First-principles data

WIn2BiO8 (Cmmm, no. 65) by PBEsol => density of states within about 0.4 eV of the Fermi level 0.109 states/eV per atom, shear modulus (Hill average) 67.74 GPa, Young's modulus (Hill average) 178.3 GPa, Poisson's ratio (Hill average) 0.316, longitudinal speed of sound in a polycrystal 5.616 km/s, transverse speed of sound in a polycrystal 2.913 km/s
La3In2 (Immm, no. 71) by PBEsol => density of states within about 0.4 eV of the Fermi level 1.000 states/eV per atom
Ta3Mo2WB6 (C2, no. 5) by MS0 => density of states within about 0.4 eV of the Fermi level 0.329 states/eV per atom
Ti6Nb4CoPd (I4/mmm, no. 139) by LDA (VWN) => density of states within about 0.4 eV of the Fermi level 1.256 states/eV per atom
Ni2PtAg3Bi6 (R-3, no. 148) by r²SCAN+SOC => density of states within about 0.4 eV of the Fermi level 0.380 states/eV per atom
NbW3S8 (R-3m, no. 166) by GFN1-xTB (tight binding) => density of states within about 0.4 eV of the Fermi level 0.463 states/eV per atom, shear modulus (Hill average) 28.02 GPa, Young's modulus (Hill average) 71.44 GPa, elastic constant C11 141.9 GPa, elastic constant C12 15.36 GPa, elastic constant C13 18.49 GPa
Y4Zr3TaAs4 (C2/m, no. 12) by r²SCAN => density of states within about 0.4 eV of the Fermi level 0.758 states/eV per atom, highest zone-centre vibration of the computed cell 251.3 cm⁻¹, energy of mixing from YZrAs and YTaAs in the I4/mmm structure 12.36 meV/atom
RuRhPt4Al6 (I4/mmm, no. 139) by SCAN => density of states within about 0.4 eV of the Fermi level 0.291 states/eV per atom